Calculated properties

LaY$_2$In [P4/mmm] | DFT (PBEsol) | resistivity times mean free path, ρλ (mean over directions): 14.91 10⁻¹⁶ Ω m² | resistivity times mean free path, ρλ (in the basal plane): 13.81 10⁻¹⁶ Ω m² | resistivity times mean free path, ρλ (along c): 17.74 10⁻¹⁶ Ω m² | Poisson's ratio (Hill average): 0.228 | longitudinal speed of sound in a polycrystal: 3.579 km/s | transverse speed of sound in a polycrystal: 2.125 km/s
BaSrCu4 [Immm] | PET-OMat-S (machine-learned potential) (remark: without LO-TO splitting) | highest zone-center phonon frequency: 170 cm-1
tetragonal ScRhPt2 [P4/mmm], uniaxial strain ε = +1% along [100] | revTPSS | volume: 15.3 Å³/atom
Li$_2$RaSnSe$_4$ [I$\bar{4}$2m] | r2SCAN meta-GGA | mean electronic relative permittivity: 5.108 | long-wavelength refractive index (mean over directions): 2.260 | birefringence (extraordinary less ordinary index): -0.013
Hg$_4$STe$_3$ [R3m] | PET-OMat-S (machine-learned potential) | formation energy: -0.12 eV/atom
RbMoSeO$_6$ [P312], +1% [11$\bar{2}$0] uniaxial strain | AM05+U | density of states within about 0.2 eV of the Fermi level: 0.193 states/eV per atom
Au$_4$SiP [R$\bar{3}$m] | r2SCAN meta-GGA | resistivity times mean free path, ρλ (along c): 11.60 10⁻¹⁶ Ω m²
V4NbC4 [I4/m] | revTPSS | theoretical band gap: 0.00 eV
SiGe$_3$ [Imm2] | PET-MAD-S 1.6 (machine-learned potential) | formation energy: 0.02 eV/atom
In3GaP2Sb2 [C2/m] | DFT (PBEsol) | elastic Debye temperature: 227.9 K
B4N2AsP [Pm] | rSCAN | density of states within about 0.4 eV of the Fermi level: 0.021 states/eV per atom
YSc4InN6 [P-3m1] | DFT (PBEsol) (remark: doubtful: the gap is so narrow that the bands may be inverted) | hole mass (harmonic mean over directions): 0.390 m_e
Sc3ZrTi2Co6 [Cmmm] | DFT (PBEsol) | volume: 14.2 Å³/atom
Ca$_3$HgF$_8$ [Pm$\bar{3}$m] | mBEEF | energy of mixing from CaF2 and HgF2 in the Fm-3m structure: 0.281 meV/atom
TiHfB$_2$ [Amm2] | r2SCAN meta-GGA | density of states within about 0.2 eV of the Fermi level: 0.482 states/eV per atom | mean Fermi velocity: 4.285 10⁵ m/s | Drude plasma energy (mean over directions): 4.766 eV | resistivity times mean free path, ρλ (mean over directions): 10.65 10⁻¹⁶ Ω m²
Ni2AuAg [Fm-3m], on the lattice of Ni2AuSn | r2SCAN meta-GGA | density of states within about 0.2 eV of the Fermi level: 1.159 states/eV per atom | mean Fermi velocity: 2.304 10⁵ m/s | spin polarisation near the Fermi level: -72.17 % | largest spin moment on one atom: 0.445 μB
VMnSe$_2$ [P$\bar{4}$m2] | rVV10 | volume: 20.1 Å³/atom
SrHfPd2Al [I-4m2] | HSE06 hybrid DFT | volume: 22.0 Å³/atom
Cd$_6$S$_3$Se$_2$Te [P3m1] | r2SCAN meta-GGA | lattice constant a: 4.299 Å | lattice constant c: 21.03 Å | density: 5.209 g/cm³ | mean distance to the nearest neighbour: 2.598 Å
La3LuO6 [P3m1], +2.4% uniaxial strain along [0001] | DFT (PBEsol) | static dielectric constant: 25.6
CaPb$_2$I$_6$ [C2/m] | MS0 | mean electron effective mass: 0.46 m_e
VRuAgZn [F-43m] | HSE06 hybrid DFT | net magnetic moment: 0.49 μB/atom
TiPtAl$_2$ [P4/mmm] | r2SCAN meta-GGA | volume: 15.0 Å³/atom
AuPt$_2$Zn [I$\bar{4}$m2] | r2SCAN+D3(BJ) | density of states within about 0.2 eV of the Fermi level: 0.517 states/eV per atom | mean Fermi velocity: 4.816 10⁵ m/s
La3MnSb [P4mm] | MACE-MPA-0 (machine-learned potential) | formation energy: -0.35 eV/atom
LaYGaIn [F$\bar{4}$3m] | HSE12 | density of states within about 0.2 eV of the Fermi level: 0.338 states/eV per atom | mean Fermi velocity: 6.721 10⁵ m/s
SbSeBr [P21/m] | vdW-DF3-opt2 | volume: 30.2 Å³/atom
RaP$_2$O$_6$ [P$\bar{3}$1m] | HSE06 hybrid DFT | theoretical smallest direct gap: 6.322 eV
AuInSe$_4$ [C2/m] | HSE06 hybrid DFT (remark: doubtful: it relaxed to a cell whose proportions differ from the given one's by over 8%) | bulk modulus: 29 GPa
CdTiTeO$_6$ [P312] | r2SCAN+rVV10 | volume: 12.2 Å³/atom
W$_2$Ta$_2$C$_3$ [C2/m] | PET-OMat-S (machine-learned potential) | volume: 12.0 Å³/atom
Ir$_2$Ni [P$\bar{3}$m1], uniaxially strained by +2% along [11$\bar{2}$0], zero transverse strain | r2SCAN meta-GGA | lowest optical phonon at the zone centre (negative if imaginary): 90.36 cm⁻¹